First-principles data

Crystal; System; Functional; Remark; ¹⁷O quadrupolar coupling constant C_Q [MHz]
amorphous InGaZnO4 quenched at 3 K/ps; "O atom (bonded to 3 In and 1 Ga; to 2 In and 1 Ga without the defect; 2.46 Å from the defect) at an O vacancy holding one H (charge -1; as H on metal; the missing O was bonded to 2 In and 1 Ga; nearest metals Ga at 1.5 Å, In at 1.8 Å, In at 2.3 Å, Zn at 3.1 Å and Zn at 3.2 Å)"; HSE06 on r2SCAN geometries; "such values missed their lab check; a learned potential made the glass; it may ionize in a larger cell; metals trap two of the electrons, and in HSE06 such forms are almost never as stable as charge +1"; 3.91